[r2SCAN ΔSCF on r2SCAN+rVV10 geometries] clean Co(0001), surface Co atom (bonded to H and 9 Co, and to C of the adsorbate; 0.1 Å above the adsorbate-free surface's top heavy atom) beside intact adsorbed AlEt3, surface concentration Γ = 1.19 nm⁻² (remark: its lab check passed, but had no case like this; partly dissociated, with a bond stretched by over 18%; its calibration, in a metal, may not carry over; at best metastable, as a reacted form is lower; about the mean of a spin-split line): Co 2p3/2 core-level binding energy (CLBE, Fermi-level reference, aligned to one measured peak) = 778.32 eV